Simulation summary

* HfZrO4 in P21, Na on Zr's site, an ordered alloy: DD-RSH-CAM (remark: this charge state isn't settled) distance from the Na atom to its nearest neighbour, O (charge +1) 2.07 Å, displacement of the Na atom from the lattice site (charge +1) 0.37 Å, distance from the Na atom to its nearest neighbour, O (charge 0) 2.07 Å, displacement of the Na atom from the lattice site (charge 0) 0.29 Å, distance from the Na atom to its nearest neighbour, O (charge -1) 2.07 Å, displacement of the Na atom from the lattice site (charge -1) 0.25 Å
* paratellurite (TeO2), point defect Na_i: r2SCAN distance from the Na atom to its nearest neighbour, O (charge +1) 2.11 Å
* ordered PbZr0.5Ti0.5O3 in R3m, point defect Na_Pb, on the 3a site with 9 O neighbours at a mean 2.77 Å: HSE06 (remark: this charge state isn't settled) distance from the Na atom to its nearest neighbour, O (charge +3) 2.51 Å, displacement of the Na atom from the lattice site (charge +3) 0.15 Å, distance from the Na atom to its nearest neighbour, O (charge -1) 2.45 Å, displacement of the Na atom from the lattice site (charge -1) 0.05 Å
* alpha-quartz GeO2 in P3121, interstitial Na: r2SCAN (remark: this charge state isn't settled) distance from the Na atom to its nearest neighbour, O (charge 0) 2.16 Å
* Hf1 O4 Si1 in I4_1/amd, point defect Na_i: HSE06 distance from the Na atom to its nearest neighbour, O (charge +1) 2.00 Å
* Zn2SnO4 in P4122, interstitial Na: r2SCAN distance from the Na atom to its nearest neighbour, O (charge +1) 2.12 Å
* ferroelectric LiTaO3, point defect Na_Ta: DD-RSH-CAM (remark: this charge state isn't settled) distance from the Na atom to its nearest neighbour, O (charge -2) 2.17 Å, displacement of the Na atom from the lattice site (charge -2) 0.09 Å, distance from the Na atom to its nearest neighbour, O (charge -4) 2.18 Å, displacement of the Na atom from the lattice site (charge -4) 0.13 Å
* beta-Ga2O3 in C2/m, interstitial Na: HSE06 distance from the Na atom to its nearest neighbour, O (charge +1) 1.96 Å